Simulation summary

At the r²SCAN level, ZrTa3Nb4 (space group P4/mmm) shows a density of states within about 0.2 eV of the Fermi level of 1.524 states/eV per atom. According to mBEEF, TiMoRu3Co3 (space group P4mm) has a density of states within about 0.2 eV of the Fermi level of 1.019 states/eV per atom. According to HSE12+SOC, NbMoN (space group P4/nmm) has a density of states within about 0.2 eV of the Fermi level of 0.215 states/eV per atom. At the HSE06 level, AuSn2Sb (space group R-3m) shows a density of states within about 0.2 eV of the Fermi level of 0.394 states/eV per atom and a mean Fermi velocity of 10.98 10⁵ m/s.